DFT results

| formula | symmetry | case | functional | remark | result |
|---|---|---|---|---|---|
| rutile polymorph of TiO2 | - | (101) film at +3% biaxial strain, space group P1, the ideal rutile cell's axes | DFT-LDA | not checked against measurements | lattice parameter a 4.629 Å; lattice parameter b 4.688 Å; lattice parameter c 2.902 Å; Vf.u. 31.45 Å3; greatest deviation of any interaxial angle from 90° 2.5 degrees |
| dissociation of adsorbed NH into adsorbed H and N on Si-terminated CoSi2(111) | - | - | r²SCAN+rVV10//rev-vdW-DF2 | the same calculation in rev-vdW-DF2 missed its lab check | forward activation barrier from the adsorbed reactant 1.85 eV |
| adsorbate-free α-Al2O3(0001) | - | band of the rock of CH3 bonded to Si (mixed with the antisymmetric Si-C stretch of CH3 bonded to Si; the 2nd highest in wavenumber of 3 such; 2 modes per cell) at the reacting site after the step SiMe3(NMe2) → SiMe3* + NMe2*, 1.4 nm² surface cell | DFT (PBEsol) | not checked against measurements; the product may have lower forms; rough, from few k-points | IR intensity per cell summed over both in-plane directions 220 km/mol |
| clean (0001) facet of Ru | - | reaction SiMe3Cl → SiC2H6* + CH3* + Cl* (SiMe3Cl = chlorotrimethylsilane), 1.01 nm² supercell, gas pressure 10 Pa | transition-state theory on r²SCAN+rVV10 | this method missed its lab check on sticking probabilities; other bonds change too; with estimated vibrations | lg(r_net / s⁻¹) per site, competing pathways excluded, T = 150 °C 2.7; lg(r_net / s⁻¹) per site, competing pathways excluded, T = 250 °C 2.2; lg(r_net / s⁻¹) per site, competing pathways excluded, T = 350 °C 2.0; lg(r_net / s⁻¹) per site, competing pathways excluded, T = 450 °C 1.8 |
| formation of P(O)(OH)2(OSiH2SiH3) and SiH4 from H3PO4 and SiH2(SiH3)2 in aqueous solution | - | solutes in molecular (undissociated) form, 1 M in pure water, implicit solvation only | PBE0-D3(BJ)/SMD//B3LYP-D4 | checked against only a few measurements | ΔG at 25 °C -49.0 kJ/mol |
| a regular Si-Si bond near the interface of SiO2 on Si0.75Ge0.25(001) strained to Si | - | 1.6 Å into the Si0.75Ge0.25 from interface 1, at a site bonded to 1 O + 3 Si | HSE06 hybrid DFT | one site in one model | total spin moment in charge state 0 0.00 μ_B; R_min(Si-Si) across the vacancy (charge 0) 2.33 Å |
| SiI4* dissociation to SiI3* + I* at the (321) surface of molybdenum | - | - | optB88-vdW//rev-vdW-DF2 | the same calculation in rev-vdW-DF2 missed its lab check; it probably has a faster way to split; no saddle, as the path falls straight to the products; a reactant or product has no intact minimum; further bonds break past the saddle | maximum energy along the proposed reaction path, relative to the gas-phase reactant -5.15 eV |
| B and Lu co-doped wurtzite AlN (8.33% and 8.33% of cation sites, respectively) | - | unstressed single-domain crystal, disorder represented by a single Al40B4Lu4N48 quasirandom cell | DFT-LDA | not checked against measurements | piezoelectric tensor component e33 1.74 C/m2; piezoelectric tensor component e31 -0.59 C/m2; piezoelectric tensor component e15 -0.36 C/m2; e31,eff of a substrate-clamped thin film -1.27 C/m2 |
| single gas-phase pair of neutral Xe and La atoms | - | ΔE = E_pair − ΣE_atom, lowest electronic state identified | scalar-relativistic PBE0 | not checked against measurements | potential energy of interaction with the atoms 0.8 Å apart 804.7 eV; potential energy of interaction with the atoms 0.9 Å apart 520.7 eV; potential energy of interaction with the atoms 1 Å apart 346.6 eV; potential energy of interaction with the atoms 1.1 Å apart 240.0 eV; potential energy of interaction with the atoms 1.2 Å apart 171.1 eV; potential energy of interaction with the atoms 1.3 Å apart 123.7 eV |
| the aqueous cleavage of the Ta-N bond of TaO(OH)2-NHTaO(OH)2 (a cluster model of the oxidised surface of a nitride of Ta) by H3PO4 | - | 3 further explicit waters, etchant at 1 mol/L, a path on which the metal first binds the new group | LC-ωPBE-D3(BJ)/SMD//B3LYP-D4 | this method missed its lab check; the change with temperature is unreliable; the metal has fewer neighbors than in many solids, so may react far more easily than its film; the metal may hold too few waters; ωB97M-V's barriers on metals are below measured ones; forms with a further bridge, which can be much lower, were left out | common logarithm of the transition-state theory (TST) rate per bond per second in 1 molar etchant at 80 °C 1.9; common logarithm of the transition-state theory (TST) rate per bond per second in 1 molar etchant at 160 °C 4.0 |
| diamond cubic Si | Fd-3m, no. 227 | Rh_i, lowest-energy structure taken separately for each charge | HSE06 hybrid DFT | - | relaxation volume of the defect with charge 0 4.1 Å3; minimum dE_f/dε over defect orientations for biaxial tensile strain in the (001) plane, charge state 0 -50 meV/%; largest (most positive or least negative) strain derivative of the formation energy among defect orientations, (001) biaxial tension, q = 0 7 meV/%; lowest slope of formation energy vs. tensile strain among defect orientations, uniaxial stress along [110], charge 0 -23 meV/%; dE_f/dε for uniaxial stress ∥ [110] (ε > 0 in tension, q = 0, max. over orientations) 13 meV/% |
| H2PO4⁻-assisted hydrolysis of the Si–N bond in Si(NH2)3-N(SiH3)2 (a silicon nitride cluster model) in aqueous solution | - | microsolvated by 3 extra waters, 1 mol/L etchant, associative route | PBE0-D3(BJ)/SMD//B3LYP-D4 | this method missed its lab check; probably overstates the barrier, as another protonated group would leave first; a lower path may exist; ωB97M-V's Si-N barriers are far below those from measured etch rates | ΔG‡(25 °C, largest rise from reactants or any earlier minimum, incl. off-path) 120.6 kJ/mol; common logarithm of the transition-state theory (TST) rate per bond per second in 1 molar etchant at 25 °C -8.3 |
| NH2O⁻-mediated cleavage of the Si-O bond of Si(OH)3-OH in water | - | microsolvated by 3 extra waters, 1 mol/L etchant, associative route | ωB97M-V/SMD//B3LYP-D4 | this method missed its lab check | free energy of the pre-reaction complex with respect to the isolated reactants at 25 °C -29.9 kJ/mol; first transition-state free energy referenced to the reactants at infinite separation (silicon–oxygen bond formation, 25 °C) 14.6 kJ/mol; Gibbs free energy change for forming the intermediate adduct from the separated reactants at 25 °C 3.7 kJ/mol; Gibbs free energy of TS2 (Si–O bond cleavage) relative to the separated reactants at 25 °C 40.3 kJ/mol; Gibbs energy ΔG of the post-reactive complex relative to the reactants at infinite separation (25 °C) -9.1 kJ/mol |
| ZrN | Fm-3m, no. 225 | vacancy-mediated migration of Co, substituting for N, as a complex with a vacant N site | optB86b-vdW on r²SCAN geometries | not checked against measurements | solute–vacancy binding enthalpy at 0 K (positive when the pair is bound) 0.02 eV |
| one chlorine atom on suspended graphene containing a single carbon vacancy | - | activated complex for permeation | rev-vdW-DF2 on r²SCAN+rVV10 geometries | - | total m_spin 1 μ_B |
| c-BAs | - | La_B | DD-RSH-CAM | not converged with the cell's size; less sure for a partly filled d or f shell | ε(0/1+) − Ev 0.35 eV; donor ionization energy (0/1+) 1.45 eV |
| InGaZnO4 in a low-density amorphous state at 5.53 g/cm³ | - | O atom (of a hydroxyl; neighbours Zn at 2.03 Å (which has 4 O), Zn at 2.05 Å (4 O), In at 2.47 Å (6 O); H at 0.968 Å; 0.97 Å from the defect) at interstitial H (charge +1; as a hydroxyl; nearest metals Zn at 2.5 Å, Zn at 2.5 Å, In at 2.8 Å, Zn at 3.4 Å and In at 3.5 Å) | LAK on r²SCAN geometries | such values missed their lab check; a learned potential made the glass | C_Q(¹⁷O) -7.05 MHz; electric field gradient asymmetry parameter 0.29 |
| Cu segregant at the O-terminated Mo(110)/SiO2(0001) coincidence interface (SiO2 as α-quartz) | - | substitutional at the most loosely packed Mo site, 1.19 nm² per solute, 17:6 supercell matching, rotation 4.7°, in-plane strain in SiO2 of -0.9% and -4.3% | r2SCAN meta-GGA | not checked against measurements; an idealized interface, with no sites tried inside the SiO2; the partner has distorted | impurity segregation energy with respect to the substitutional position in bulk Mo (negative = attractive) 0.07 eV |
| the aqueous oxidation of the Si-Si bond of SiH(SiH3)(OH)-SiH3 (a cluster model of silicon) by peracetic acid | - | 3 further explicit waters, etchant at 1 mol/L, multistep oxidation | ωB97M-V/SMD//B3LYP-D4 | this method missed its lab check; in ωB97M-V/SMD it lies below a neighboring minimum, so is no barrier from that side | G_rel of the 1st TS (Si–O formation with 2-fold H transfer, 25 °C, separated reactants as reference) 70.4 kJ/mol |
| amorphous multicomponent oxide with In, Ga and Zn cations in a mole ratio of 3:1:1 | - | O atom (bonded to 3 In and 1 Ga at 1.99 to 2.24 Å), pristine, quenched model 4 | r2SCAN meta-GGA | such values missed their lab check; a learned potential made the glass | C_Q(¹⁷O) -1.35 MHz; electric field gradient asymmetry parameter 0.67 |
| pristine RuAl(110) | - | F atom (in F3Si; bonded to Si; one of 2 alike) of reacted SiF4 (split into F3Si (on Ru) and F (on Al and Ru)), surface coverage 1.00 nm⁻² | PBEsol ΔSCF on r²SCAN+rVV10 geometries | its lab check passed, but had no case like this; other products may be lower | F 1s core-electron binding energy (CEBE) from EF on a scale anchored to one measured line 685.22 eV |
| MoAl5 | R-3c, no. 167 | O_i | DFT (PBEsol) | not checked against measurements | E_f − E_f,min for O sites, Al-rich limit bounded by zero native defect formation energy 0.00 eV; E_f − E_f,min for O sites, Mo-rich limit bounded by zero native defect formation energy 0.00 eV; formation energy above that of the most favorable O site, for chemical potentials at the middle of their allowed range 0.00 eV |
| Ce-substituted Pca2₁ ZrO2, 12.5% of cation sites | - | ε_biax = -2%, (111) film, one Zr28Ce4O64 SQS, monodomain, axes: 1 long, 3 along P (P = 0 in fluorite) | r2SCAN meta-GGA | not checked against measurements | elastic tensor component C11 368 GPa; elastic tensor component C22 390 GPa; elastic tensor component C33 385 GPa; elastic tensor component C23 141 GPa; elastic tensor component C13 130 GPa; elastic tensor component C12 156 GPa |
| HfC | Fm-3m, no. 225 | H_i, lowest-energy site, H coordinated by 1 C | r2SCAN meta-GGA | - | lowest of the three local vibrational mode energies of H (host atoms fixed) 161 meV; intermediate ħω of the three localized H modes in a rigid host lattice 161 meV; highest of the three localised-mode energies of hydrogen (frozen host) 293 meV |
| gas-phase reaction AsMe2(SiH3) → AsMe2 + SiH3 | - | - | ωB97M(2)//PBE0-D3(BJ) | - | BDE_298 269.0 kJ/mol |
| clean W(110) single-crystal surface | - | ordered monolayer of the phosphonic acid C11H25O4P (R-PO(OH)2 → RPO3H* + ½ H2, R = 11-hydroxyundecyl), 4.72 × 10¹⁴ molecules/cm², 1 per cell | optB88-vdW on rev-vdW-DF2 geometries | this kind of calculation missed its lab check; such changes were mostly too negative; noisy by about 0.05 eV | ΔΦ -3.47 eV |
| Co(0001) with 25% of its top-layer atoms replaced by Bi | - | - | r²SCAN+rVV10 | the added element's arrangement is assumed | work function Φ 4.08 eV |
| hydroxylated monoclinic HfO2(-111), with 2.3 terminal OH and 2.3 bridging OH per nm² | - | adsorbed product of the step O-H* + Si(nPr)(OMe)3 → O-Si(nPr)(OMe)2* + MeOH, coverage 0.76 per nm² | r²SCAN on r²SCAN+rVV10 geometries | the product may have lower forms | vacuum level (VL) shift due to the adsorbate, referenced to the adsorbate-free surface -0.37 eV |
| MIM structure with a monoclinic HfO2(010) dielectric and TiN(001) electrodes | - | Ti atom (bonded to 1 O at 2.07 Å and 5 N at 2.08 to 2.14 Å; bonded to the added O; in the electrode's outer plane) at interstitial O (2.1 Å into the monoclinic HfO2(010) from the electrode's outer plane) in a stack | LAK ΔSCF on r²SCAN geometries | atoms' shifts narrowly missed their lab check; one small model of the interface; the stack has a lower, rebuilt form; includes a wider rearrangement of the stack; atoms move off their sites | Ti 2p core-level shift relative to the same atom in the defect-free structure 0.23 eV |
| 4H-SiC | - | Ag_C, 4H phase, defect on the C h site, charge state +3, without free-carrier scattering, orientationally averaged | r²SCAN + T-matrix and Boltzmann transport | this method missed its lab check on dopants that give free carriers; the defect's scattering is probably a little low | concentration of defects at which the phonon thermal conductivity at 300 K falls by 10% 2.5e+18 per cm³; concentration of defects at which the phonon thermal conductivity at 300 K falls by 50% 4.6e+19 per cm³ |
| amorphous indium-gallium oxide (1:1 In:Ga) | - | O atom (neighbours Ga at 1.84 Å (which has 5 O), In at 2.10 Å (5 O), In at 2.14 Å (6 O)), quenched sample no. 2, free of defects, convolved with a 1 eV broadening function, energies calibrated on the observed peak of ZnO | r²SCAN with half a core hole | such values missed their lab check; a learned potential made the glass | O K-edge absorption onset at a cross section of 0.25 Mb 532.05 eV; centroid energy of the O K-edge absorption spectrum between 528 and 548 eV 538.67 eV; O K-edge XANES peak energy (peak 1 of 3) 534.3 eV; E_peak (O K-edge XAS, 2nd of 3 peaks) 537.7 eV; E_peak (O K-edge absorption, peak 3 of 3) 541.1 eV |
| N-doped amorphous In-Zn-O (one N_O, In:Zn = 1:2) | - | on a fourfold-coordinated O site with Zn (1.96, 2.03 Å) and In (2.06, 2.46 Å) neighbors in the defect-free host | HSE06 (relaxed in HSE06) | a learned potential made the glass; not checked against measurements, and a related check on crystals missed; one site in one model | reaction energy ΔE for V_O (charge 0) + ½N2 → filled site (charge -1) with EF at the conduction band minimum (negative if favourable) 1.48 eV; reaction energy ΔE for V_O (charge +2) + ½N2 → filled site (charge -1) with EF at the conduction band minimum (negative if favourable) -0.46 eV |